Computed values

r2SCAN+rVV10 run on clean Si(001)-2×1 at an in-plane strain of −1.5%, reaction GeH4(g) → GeH3* + H* (dissociative adsorption) at the two atoms of one dimer (bare Si and bare Si), 2.29 nm² supercell finished: ZPE correction to the activation barrier, relative to the adsorbed state = -0.02 eV, zero-point vibrational contribution to the energy of the activated complex, relative to the separated reactants = 0.00 eV, ZPE correction to the adsorption energy of the unreacted adsorbed state = 0.03 eV, change in the product's energy relative to the separated reactants on including ZPE = 0.06 eV
r2SCAN+rVV10 run on α-quartz SiO2(10-10) with 7.6 vicinal silanols per nm², etch step (*O)3Si(OH) + HF(g) + HF(g) → (*O)3SiF + HF(g) + H2O(g) (HF replacing OH, with a second HF as the proton's relay), cell area 1.31 nm² finished: zero-point energy correction to the barrier relative to the adsorbed reactant = 0.04 eV, zero-point energy difference, transition state minus isolated reactants = 0.20 eV, zero-point energy correction to the co-adsorption energy of the two reactant molecules = 0.16 eV, zero-point contribution to ΔE_rxn from separated reactants to separated products = 0.00 eV